When a surface Cl atom (bonded to O of the adsorbate; 0.3 Å above the adsorbate-free surface's top heavy atom) beside reacted atomic O (turned into ClO (with Cl from the slab, on Si)) on α-cristobalite SiO2(101) at a surface chlorine coverage of 4.9 nm⁻² (coverage 0.61 per nm²) is calculated with HSE06 ΔSCF on r²SCAN+rVV10 geometries (remark: its lab check passed, but had no case like this; other products may be lower; less sure, as electrons probably drifted into a level that the hole pulls down), the core-level Cl 2p3/2 binding energy (from the vacuum level of the adsorbate-free surface, calibrated to one measured line) is 207.24 eV.